DFT results

Au2ScRuO6 (Pn-3) by r2SCAN => V/N 11.5 A^3/atom
NiPd2Zn (Fm-3m) by r2SCAN => maximum atomic magnetic moment μ_max 0.88 μB, net magnetization 0.00 T, magnitude of the spin polarisation of the Fermi-level density of states 0.00 %, min(E_non-FM) − E_FM -5 meV per magnetic atom
Mo4B (Pmmn) by r2SCAN => formation energy -0.20 eV/atom
Sr2IrO3 (Immm) by r2SCAN => magnetic moment 0.00 μB per atom